Simulation summary

Au3 Cd2 Pd2 Si3 in P2/m was studied in GGA-PBEsol, where its formation energy equals -0.19 eV/atom.
Mo1 O5 W1 in I4mm was studied in GGA-PBE, where its formation energy equals -1.89 eV/atom.
O6 Pb2 Sn1 Ti1 in Pmm2 was studied in TPSS (remark: doubtful: it includes the strain energy of another functional's geometry), where its formation energy equals -1.94 eV/atom.
Within GGA-PBE, Cd1 Ge2 La2 Pt1 in P-6m2 is found to have a formation energy of -0.82 eV/atom.
Within GGA-PBE, Mg1 O7 Zn6 in C2/m (remark: doubtful: it includes the strain energy of another functional's geometry) is found to have a formation energy of -1.46 eV/atom.
Within MACE-MPA-0 (machine-learned potential), La4 O12 Si3 in R-3 is found to have a formation energy of -3.20 eV/atom.
rhombohedral barium titanate in R3m was studied in AM05, where its formation energy equals -3.26 eV/atom. Experimentally, BaTiO3 (P4mm) has a formation enthalpy of -1659.8 kJ/mol (298 K).
Pb2Zn2SeTe3 in R3m was studied in GGA-PBEsol (remark: doubtful: it includes the strain energy of another functional's geometry), where its formation energy equals -0.27 eV/atom.
Ge8 Si1 Sn1 in Cm was studied in r²SCAN, where its formation energy equals 0.03 eV/atom.
Ga1 In3 S2 Se2 in P3m1 was studied in PET-MAD-S 1.6+D3(BJ) (machine-learned potential), where its formation energy equals -0.71 eV/atom.
Al1 F6 Li1 Zn1 in P-31c was studied in SevenNet-0 (machine-learned potential), where its formation energy equals -2.98 eV/atom.
Pd1 Pt1 V6 in P4/mmm was studied in MACE-MPA-0 (machine-learned potential), where its formation energy equals -0.19 eV/atom.